Relaxed structures from a DFT study of interstitial Zn at the Ga core of the Lomer edge dislocation in GaP (F-43m)

They can include metastable forms and reference structures, such as a clean host or a free molecule. Learned potentials proposed many of the starting structures, and made any amorphous part.

The defect in the dipole's cell (Ga280P280Zn, charge +2), relaxed in r2SCAN:
561
Lattice="19.1433 -19.3605 -1.9294 19.1434 19.3605 1.9258 0 0 15.4207" pbc="T T T"
Ga 19.147 -17.307 0
P 17.353 -15.866 -0.001
P 21.164 -15.919 0.002
Ga 19.642 -11.766 0.002
Ga 23.469 -11.786 0.017
Ga 15.899 -11.666 0
Ga 12.141 -11.502 -0.001
P 21.577 -10.377 0.002
P 25.464 -10.43 0.005
P 14.072 -10.255 -0.001
P 17.811 -10.331 0
P 10.205 -10.249 0
Ga 8.294 -6.412 0
Ga 12.117 -6.413 0
Ga 15.875 -6.313 0
Ga 19.601 -6.226 0
Ga 23.453 -6.2 0.001
Ga 27.381 -6.116 0.001
Ga 31.32 -6.121 0
P 10.206 -5.155 0.001
P 6.458 -5.02 0
P 13.957 -5.027 0.002
P 17.667 -4.851 0.002
P 21.474 -4.828 0
P 25.359 -4.768 -0.001
P 33.342 -4.773 -0.002
P 29.351 -4.654 -0.002
Ga 8.998 -1.184 -0.006
Ga 11.423 -1.205 -0.012
Ga 15.18 -0.858 0.024
Ga 5.291 -0.819 0.007
Ga 1.429 -0.737 0.004
Ga 18.987 -0.731 0.002
Ga 22.852 -0.674 -0.001
Ga 35.85 -0.677 -0.002
Ga 26.791 -0.573 -0.002
Ga 31.91 -0.574 -0.002
P 13.074 0.436 0.066
P 18.776 -18.65 1.927
Ga 17.571 -14.506 1.927
Ga 21.38 -14.549 1.93
P 23.393 -13.197 1.929
P 19.532 -13.136 1.927
P 15.83 -12.991 1.927
Ga 10.204 -8.96 1.927
Ga 14.063 -8.964 1.927
Ga 17.819 -8.994 1.928
Ga 21.592 -8.99 1.931
Ga 25.476 -9 1.938
Ga 29.351 -9.02 1.932
P 8.272 -7.698 1.928
P 12.138 -7.699 1.928
P 15.944 -7.624 1.928
P 19.687 -7.59 1.929
P 23.524 -7.604 1.929
P 27.417 -7.558 1.927
Ga 10.207 -3.876 1.927
Ga 6.578 -3.714 1.926
Ga 13.839 -3.722 1.928
Ga 17.493 -3.505 1.934
Ga 21.3 -3.455 1.927
Ga 25.232 -3.369 1.926
Ga 33.469 -3.374 1.926
Ga 29.351 -3.219 1.926
P 8.45 -2.417 1.924
P 11.968 -2.425 1.927
P 4.906 -2.138 1.936
P 19.301 -2.074 1.931
P 23.156 -2.034 1.927
P 35.546 -2.037 1.926
P 27.158 -1.926 1.926
P 31.544 -1.928 1.925
Ga 7.845 1.83 1.937
Ga 12.602 1.839 1.944
Ga 3.85 2.005 1.938
Ga 16.565 2.001 1.93
Ga 20.408 2.055 1.926
Ga 24.184 2.119 1.926
Ga 34.515 2.118 1.925
Ga 27.702 2.578 1.925
Ga 30.998 2.578 1.925
P 10.208 2.969 1.942
P 5.97 3.32 1.949
P 14.455 3.329 1.936
P 18.392 3.44 1.928
P 22.203 3.494 1.926
P 25.761 3.775 1.925
P 32.939 3.775 1.925
P 29.35 4.125 1.925
Ga 12.152 7.416 1.936
Ga 16.074 7.56 1.931
Ga 19.909 7.592 1.928
Ga 23.653 7.694 1.926
Ga 27.411 7.858 1.926
P 10.211 8.889 1.927
P 14.066 8.9 1.926
P 17.969 8.973 1.928
P 21.74 9.028 1.926
P 25.481 9.105 1.926
Ga 16.101 13.148 1.927
Ga 19.958 13.134 1.927
Ga 23.684 13.051 1.926
P 18.08 14.526 1.927
P 21.893 14.516 1.927
P 15.525 -2.161 1.952
Ga 8.243 7.494 2.01
Ga 19.155 -17.303 3.853
P 17.357 -15.867 3.853
P 21.173 -15.92 3.853
Ga 19.647 -11.768 3.853
Ga 23.484 -11.795 3.853
Ga 15.901 -11.667 3.854
Ga 12.142 -11.503 3.854
P 21.586 -10.385 3.853
P 25.486 -10.45 3.853
P 14.072 -10.257 3.854
P 17.814 -10.334 3.854
P 10.205 -10.25 3.854
Ga 8.294 -6.41 3.855
Ga 12.115 -6.411 3.855
Ga 15.87 -6.31 3.855
Ga 19.598 -6.224 3.856
Ga 23.45 -6.197 3.854
Ga 27.382 -6.116 3.853
Ga 31.32 -6.122 3.853
P 10.205 -5.151 3.855
P 6.459 -5.018 3.854
P 13.953 -5.024 3.856
P 17.664 -4.85 3.861
P 21.471 -4.826 3.855
P 25.358 -4.768 3.853
P 33.342 -4.773 3.853
P 29.351 -4.654 3.853
Ga 8.996 -1.184 3.854
Ga 11.417 -1.188 3.854
Ga 5.312 -0.795 3.857
Ga 15.107 -0.797 3.859
Ga 1.45 -0.722 3.857
Ga 18.963 -0.72 3.855
Ga 22.842 -0.67 3.853
Ga 35.857 -0.673 3.852
Ga 26.787 -0.572 3.853
Ga 31.912 -0.573 3.852
P 7.418 0.517 3.859
P 12.997 0.509 3.859
P 3.506 0.66 3.86
P 16.908 0.66 3.857
P 20.781 0.711 3.854
P 24.663 0.786 3.854
P 34.037 0.786 3.852
P 28.231 1.298 3.853
P 30.469 1.298 3.853
Ga 10.218 4.455 3.864
Ga 6.134 4.726 3.867
Ga 14.277 4.72 3.863
Ga 18.173 4.808 3.856
Ga 21.982 4.854 3.854
Ga 25.661 5.096 3.853
Ga 33.037 5.096 3.853
Ga 29.349 5.371 3.852
P 8.241 5.969 3.86
P 12.171 5.967 3.857
P 16.16 6.16 3.855
P 20.021 6.223 3.854
P 23.724 6.37 3.853
P 27.417 6.576 3.853
P 31.281 6.577 3.852
Ga 14.073 10.336 3.856
Ga 17.96 10.362 3.855
Ga 21.736 10.366 3.854
Ga 25.49 10.396 3.854
P 16.024 11.743 3.854
P 23.611 11.74 3.853
P 12.141 11.798 3.855
P 19.866 11.769 3.855
Ga 18.256 15.899 3.856
Ga 22.079 15.867 3.856
P 20.258 17.284 3.859
P 18.775 -18.65 5.78
Ga 17.571 -14.506 5.78
Ga 21.38 -14.55 5.776
P 23.393 -13.197 5.777
P 19.532 -13.136 5.78
P 15.83 -12.991 5.781
Ga 10.204 -8.961 5.781
Ga 14.062 -8.965 5.781
Ga 17.818 -8.994 5.78
Ga 21.593 -8.992 5.776
Ga 25.477 -9.001 5.768
Ga 29.351 -9.02 5.773
P 8.272 -7.698 5.782
P 12.137 -7.7 5.781
P 15.943 -7.624 5.781
P 19.688 -7.593 5.779
P 23.524 -7.605 5.777
P 27.417 -7.559 5.779
Ga 10.206 -3.873 5.782
Ga 6.576 -3.713 5.782
Ga 13.837 -3.716 5.782
Ga 17.475 -3.488 5.781
Ga 21.294 -3.452 5.781
Ga 25.229 -3.368 5.78
Ga 33.471 -3.373 5.78
Ga 29.35 -3.219 5.78
P 8.448 -2.419 5.782
P 11.965 -2.422 5.782
P 4.912 -2.129 5.783
P 15.502 -2.135 5.781
P 19.292 -2.069 5.781
P 23.151 -2.033 5.781
P 35.549 -2.036 5.779
P 27.156 -1.925 5.78
P 31.545 -1.927 5.78
Ga 7.853 1.838 5.782
Ga 12.568 1.834 5.782
Ga 3.869 2.013 5.783
Ga 16.545 2.011 5.781
Ga 20.4 2.058 5.781
Ga 24.181 2.12 5.781
Ga 34.518 2.119 5.779
Ga 27.701 2.578 5.78
Ga 30.998 2.578 5.78
P 10.205 2.984 5.782
P 5.981 3.332 5.782
P 14.434 3.328 5.782
P 18.383 3.44 5.781
P 22.199 3.494 5.781
P 25.759 3.775 5.78
P 32.94 3.775 5.78
P 29.35 4.125 5.78
Ga 8.265 7.434 5.782
Ga 12.15 7.421 5.782
Ga 16.072 7.558 5.782
Ga 19.907 7.59 5.781
Ga 23.652 7.694 5.781
Ga 27.411 7.857 5.78
P 10.208 8.884 5.782
P 14.068 8.901 5.782
P 17.968 8.972 5.782
P 21.74 9.027 5.781
P 25.481 9.105 5.781
Ga 16.101 13.148 5.782
Ga 19.96 13.136 5.782
Ga 23.686 13.053 5.78
P 18.081 14.527 5.783
P 21.895 14.517 5.784
Ga 19.147 -17.307 7.706
P 17.353 -15.867 7.707
P 21.164 -15.919 7.703
Ga 19.642 -11.767 7.704
Ga 23.469 -11.786 7.689
Ga 15.899 -11.666 7.708
Ga 12.141 -11.503 7.709
P 21.577 -10.379 7.704
P 25.465 -10.43 7.7
P 14.071 -10.256 7.708
P 17.811 -10.332 7.707
P 10.204 -10.249 7.709
Ga 8.294 -6.41 7.709
Ga 12.115 -6.412 7.708
Ga 15.871 -6.311 7.708
Ga 19.599 -6.226 7.704
Ga 23.452 -6.2 7.704
Ga 27.381 -6.115 7.704
Ga 31.32 -6.121 7.705
P 10.205 -5.152 7.709
P 6.459 -5.018 7.71
P 13.953 -5.025 7.707
P 17.665 -4.851 7.701
P 21.472 -4.828 7.706
P 25.358 -4.768 7.706
P 33.342 -4.773 7.707
P 29.351 -4.654 7.707
Ga 8.996 -1.184 7.709
Ga 11.417 -1.188 7.71
Ga 5.312 -0.795 7.708
Ga 15.107 -0.797 7.704
Ga 1.45 -0.722 7.708
Ga 18.963 -0.72 7.708
Ga 22.842 -0.67 7.708
Ga 35.857 -0.673 7.706
Ga 26.787 -0.572 7.708
Ga 31.912 -0.574 7.707
P 7.418 0.517 7.705
P 12.997 0.509 7.704
P 3.506 0.66 7.705
P 16.908 0.66 7.705
P 20.781 0.711 7.708
P 24.664 0.786 7.708
P 34.037 0.785 7.706
P 28.231 1.298 7.707
P 30.469 1.298 7.707
Ga 10.217 4.456 7.7
Ga 6.133 4.725 7.697
Ga 14.277 4.72 7.701
Ga 18.173 4.808 7.707
Ga 21.982 4.854 7.708
Ga 25.661 5.096 7.708
Ga 33.036 5.096 7.707
Ga 29.349 5.371 7.708
P 8.241 5.969 7.704
P 12.171 5.967 7.707
P 16.16 6.16 7.708
P 20.021 6.223 7.708
P 23.724 6.37 7.708
P 27.417 6.576 7.708
P 31.28 6.576 7.707
Ga 14.073 10.335 7.708
Ga 17.96 10.362 7.708
Ga 21.736 10.367 7.708
Ga 25.49 10.397 7.708
P 16.024 11.743 7.709
P 23.612 11.74 7.708
P 12.141 11.797 7.709
P 19.866 11.768 7.708
Ga 18.26 15.902 7.709
Ga 22.084 15.874 7.709
P 20.263 17.29 7.709
P 18.766 -18.653 9.634
Ga 21.356 -14.552 9.625
Ga 17.563 -14.507 9.634
P 23.354 -13.168 9.629
P 19.52 -13.131 9.634
P 15.825 -12.989 9.636
Ga 10.204 -8.961 9.637
Ga 14.063 -8.965 9.636
Ga 17.819 -8.995 9.635
Ga 21.593 -8.991 9.632
Ga 25.478 -8.994 9.629
Ga 29.35 -9.011 9.629
P 8.271 -7.699 9.636
P 12.138 -7.699 9.636
P 15.944 -7.624 9.635
P 19.687 -7.59 9.634
P 23.523 -7.603 9.633
P 27.417 -7.555 9.634
Ga 10.207 -3.876 9.637
Ga 6.578 -3.715 9.638
Ga 13.839 -3.723 9.635
Ga 17.494 -3.506 9.627
Ga 21.301 -3.456 9.634
Ga 25.232 -3.369 9.634
Ga 33.469 -3.374 9.634
Ga 29.35 -3.219 9.634
P 8.45 -2.417 9.639
P 11.968 -2.425 9.637
P 15.525 -2.162 9.61
P 4.906 -2.138 9.629
P 19.302 -2.075 9.631
P 23.156 -2.035 9.634
P 35.546 -2.037 9.633
P 27.158 -1.926 9.635
P 31.544 -1.928 9.634
Ga 7.845 1.83 9.627
Ga 12.603 1.839 9.619
Ga 3.85 2.005 9.627
Ga 16.565 2.001 9.632
Ga 20.408 2.055 9.635
Ga 24.184 2.119 9.636
Ga 34.515 2.118 9.634
Ga 27.702 2.578 9.635
Ga 30.998 2.578 9.635
P 10.208 2.969 9.621
P 5.97 3.32 9.615
P 14.455 3.329 9.627
P 18.392 3.44 9.635
P 22.203 3.494 9.636
P 25.761 3.775 9.635
P 32.939 3.775 9.635
P 29.35 4.125 9.635
Ga 12.152 7.416 9.628
Ga 8.243 7.494 9.554
Ga 16.073 7.559 9.632
Ga 19.909 7.592 9.634
Ga 23.653 7.694 9.635
Ga 27.411 7.858 9.635
P 10.211 8.888 9.637
P 14.066 8.9 9.637
P 17.969 8.973 9.636
P 21.741 9.028 9.635
P 25.481 9.105 9.635
Ga 16.101 13.148 9.636
Ga 19.959 13.135 9.635
Ga 23.686 13.053 9.636
P 18.081 14.527 9.635
P 21.894 14.516 9.634
Ga 15.18 -0.858 11.539
P 13.074 0.436 11.498
P 7.388 0.495 11.537
P 3.488 0.642 11.546
Ga 10.242 4.462 11.495
Ga 6.04 4.732 11.495
Ga 14.296 4.717 11.536
P 8.217 6.019 11.536
Ga 19.122 -17.312 11.564
P 17.34 -15.864 11.564
P 21.128 -15.904 11.563
Ga 19.641 -11.767 11.563
Ga 23.47 -11.783 11.563
Ga 15.899 -11.666 11.564
Ga 12.141 -11.502 11.564
P 21.577 -10.378 11.563
P 25.462 -10.425 11.563
P 14.072 -10.255 11.564
P 17.811 -10.331 11.564
P 10.204 -10.249 11.565
Ga 8.294 -6.412 11.565
Ga 12.117 -6.413 11.564
Ga 15.875 -6.313 11.563
Ga 19.601 -6.226 11.562
Ga 23.453 -6.2 11.563
Ga 27.381 -6.114 11.563
Ga 31.319 -6.122 11.562
P 10.206 -5.155 11.563
P 6.458 -5.02 11.565
P 13.957 -5.027 11.562
P 17.668 -4.851 11.56
P 21.474 -4.829 11.562
P 25.359 -4.768 11.562
P 33.341 -4.773 11.562
P 29.351 -4.654 11.563
Ga 8.998 -1.185 11.569
Ga 11.423 -1.205 11.576
Ga 5.291 -0.819 11.558
Ga 1.429 -0.737 11.561
Ga 18.987 -0.731 11.56
Ga 22.852 -0.674 11.562
Ga 35.85 -0.677 11.561
Ga 26.791 -0.573 11.563
Ga 31.909 -0.575 11.562
P 16.94 0.647 11.555
P 20.797 0.708 11.561
P 24.671 0.785 11.563
P 34.033 0.785 11.561
P 28.232 1.298 11.563
P 30.47 1.298 11.563
Ga 18.183 4.807 11.559
Ga 21.987 4.854 11.563
Ga 25.662 5.096 11.563
Ga 33.033 5.096 11.562
Ga 29.348 5.371 11.563
P 12.181 5.965 11.567
P 16.168 6.164 11.562
P 20.026 6.226 11.562
P 23.726 6.371 11.563
P 27.418 6.577 11.563
P 31.279 6.578 11.562
Ga 14.072 10.336 11.562
Ga 17.96 10.361 11.564
Ga 21.735 10.366 11.563
Ga 25.49 10.396 11.563
P 16.024 11.743 11.564
P 23.61 11.739 11.563
P 12.142 11.8 11.563
P 19.865 11.768 11.563
Ga 18.256 15.899 11.562
Ga 22.079 15.867 11.561
P 20.258 17.284 11.558
P 18.766 -18.653 13.494
Ga 21.356 -14.551 13.502
Ga 17.563 -14.507 13.493
P 23.353 -13.168 13.497
P 19.52 -13.131 13.493
P 15.825 -12.988 13.492
Ga 10.205 -8.961 13.492
Ga 14.064 -8.964 13.492
Ga 17.819 -8.994 13.492
Ga 21.593 -8.991 13.494
Ga 25.478 -8.994 13.497
Ga 29.35 -9.011 13.496
P 8.271 -7.699 13.493
P 12.138 -7.7 13.492
P 15.945 -7.623 13.492
P 19.688 -7.59 13.492
P 23.524 -7.603 13.492
P 27.417 -7.555 13.492
Ga 10.206 -3.883 13.492
Ga 6.575 -3.717 13.492
Ga 13.85 -3.731 13.492
Ga 17.496 -3.506 13.491
Ga 21.304 -3.457 13.491
Ga 25.233 -3.37 13.491
Ga 33.468 -3.375 13.49
Ga 29.351 -3.22 13.491
P 8.45 -2.422 13.492
P 11.975 -2.44 13.492
P 15.527 -2.159 13.492
P 4.904 -2.139 13.493
P 19.305 -2.076 13.491
P 23.158 -2.035 13.491
P 35.545 -2.038 13.49
P 27.159 -1.926 13.491
P 31.543 -1.928 13.49
Ga 13.165 1.567 13.492
Ga 7.7 1.741 13.492
Ga 3.725 1.943 13.493
Ga 16.659 1.984 13.491
Ga 20.438 2.05 13.491
Ga 24.195 2.118 13.491
Ga 34.507 2.117 13.49
Ga 27.705 2.578 13.49
Ga 30.997 2.578 13.491
P 9.982 3.043 13.492
P 5.879 3.36 13.493
P 14.582 3.371 13.492
P 18.442 3.45 13.492
P 22.221 3.497 13.491
P 25.767 3.777 13.491
P 32.936 3.777 13.49
P 29.351 4.126 13.49
Zn 8.137 4.488 13.493
Ga 12.155 7.42 13.492
Ga 8.257 7.526 13.492
Ga 16.072 7.558 13.492
Ga 19.908 7.59 13.491
Ga 23.652 7.694 13.491
Ga 27.411 7.858 13.491
P 10.225 8.902 13.492
P 14.067 8.901 13.492
P 17.968 8.972 13.492
P 21.74 9.028 13.491
P 25.481 9.105 13.491
Ga 16.1 13.147 13.492
Ga 19.958 13.134 13.491
Ga 23.684 13.051 13.491
P 18.08 14.526 13.491
P 21.893 14.515 13.49
P 7.388 0.495 15.448
P 3.488 0.642 15.441
P 16.939 0.648 15.428
P 20.797 0.708 15.421
P 24.671 0.785 15.42
P 34.033 0.785 15.418
P 28.232 1.298 15.418
P 30.47 1.298 15.418
Ga 14.296 4.716 15.448
Ga 18.183 4.808 15.424
Ga 21.987 4.854 15.42
Ga 25.662 5.097 15.419
Ga 33.033 5.096 15.418
Ga 29.348 5.371 15.418
P 8.217 6.019 15.449
P 12.181 5.965 15.417
P 16.167 6.164 15.422
P 20.026 6.226 15.421
P 23.726 6.371 15.419
P 27.418 6.578 15.419
P 31.279 6.578 15.418
Ga 14.072 10.336 15.422
Ga 17.959 10.361 15.42
Ga 21.735 10.366 15.419
Ga 25.489 10.396 15.419
P 16.024 11.743 15.42
P 23.61 11.739 15.419
P 12.142 11.8 15.421
P 19.865 11.768 15.419
Ga 18.254 15.897 15.419
Ga 22.077 15.865 15.419
P 20.256 17.283 15.419
Ga 10.243 4.462 15.489
Ga 6.039 4.733 15.49
